Simulation summary

[r2SCAN] Al4GaInPd4 (space group C2/m, no. 12): minimum first-shell coordination distance d_min of Ga = 2.544 Å, largest Ga–ligand distance in the first coordination shell = 2.600 Å
[PET-MAD-S 1.6 (machine-learned potential)] MgZn3S2Se2 (space group Pm): average volume per atom = 22 Å3/atom
[EAM (force field)] Ag2AlAu2 (space group C2/m, no. 12): average volume per atom = 17 Å3/atom
[PBEsol] ordered In0.5Al0.5Zr3 (space group P4/mmm, no. 123): ρ_calc = 6.857 g/cm3, average nearest-neighbor distance ⟨dNN⟩ = 3.062 Å, a = 4.369 Å, lattice constant c = 8.743 Å, mean bond length between the In site and its 12 nearest neighbours = 3.115 Å
[r2SCAN] CGe3Si2Sn2 (space group Cmm2, no. 35): mean nearest-neighbour (NN) separation for germanium = 2.413 Å
[optB88-vdW] AgK3O2 (space group Ibam, no. 72) (remark: doubtful: it includes the strain energy of another functional's geometry): formation enthalpy = -1.2 eV atom⁻¹
[LDA] Cu2Ta (space group P63/mmc, no. 194): electronic density of states near the Fermi level (within about 0.2 eV) = 0.721 states/eV per atom
[r2SCAN+D3(BJ)-ATM] La5Si (space group Cmmm, no. 65): average volume per atom = 31 Å3/atom
[LDA (VWN)] NiSn (space group P63/mmc, no. 194), under uniaxial strain of -1.5% in the [0001] direction: electronic density of states near the Fermi level (within about 0.2 eV) = 0.513 states/eV per atom, average electron speed at the Fermi level = 7.195 10⁵ m/s
[PET-OMat-S (machine-learned potential)] AlNb2Ru6Ti3 (space group C2/m, no. 12): Voigt–Reuss–Hill shear modulus = 98.48 GPa, Hill-averaged Young's modulus = 255.8 GPa, Γ-point frequency of the computational cell's topmost phonon branch = 310.4 cm^-1, enthalpy of mixing ΔH_mix from the P4/mmm end members TiNbRu2 and TiAlRu2 = -56.23 meV atom⁻¹, polycrystalline Poisson's ratio ν (Hill average) = 0.298, polycrystalline longitudinal elastic wave velocity vl = 6.212 km/s
[r2SCAN+SOC] AgNbZr (space group I4mm, no. 107): formation enthalpy = 0.1 eV atom⁻¹
[PET-OMat-S (machine-learned potential)] AlAuTe4Zn2 (space group I-42m, no. 121): formation enthalpy = -0.4 eV atom⁻¹
[MACE-MPA-0 (machine-learned potential)] layered perovskite F4MnRb2 (remark: not the ground state): average volume per atom = 19 Å3/atom
[PET-OMat-S (machine-learned potential)] AuCa2In3 (space group Cm, no. 8): bulk modulus B = 46 GPa
[MS0] AsLaO4 (space group I41/amd, no. 141): average volume per atom = 15 Å3/atom
[PBEsol] Hf2MnRu (space group Fm-3m): Debye temperature from elastic wave velocities = 332.8 K
[PBEsol] Au2BaSe2SiTe2 (space group C2, no. 5), fixed BaAg2SiSe2Te2 cell: theoretical bandgap energy = 0.2 eV
[HSE06] C4Sn2TaTi (space group P3m1, no. 156): average volume per atom = 15 Å3/atom
[PBEsol] Cs2H5KOZr (space group I4mm, no. 107) (remark: without LO-TO splitting): top zone-centre optical mode = 1444 cm^-1
[GW (G0W0 from HSE06)] AlGa3P2Sb2 (space group Pmm2, no. 25): theoretical min. direct gap = 1.185 eV
[r2SCAN] TiPtS3Se (space group P3m1): theoretical bandgap energy = 0.0 eV
[r2SCAN+D4] Be4HgS5 (space group I-4m2, no. 119), -3% axial strain along [110] at fixed cross-section: direction-averaged optical dielectric constant = 5.715, long-wavelength index of refraction (isotropic average) = 2.391
[r2SCAN+D3(BJ)-ATM] Ca2InO6Sb (space group C2/m, no. 12): CBM effective mass = 0.38 m0
[r2SCAN+SOC] ordered W1.5Mo0.5Ru (space group Cmmm, no. 65): theoretical bandgap energy = 0.0 eV